First-principles data

compound	symmetry	system	theory	calculated E_g [eV]
O6SnSr2Zr	I4/m	+0.8% [001] uniaxial strain	DFT-PBEsol	4.05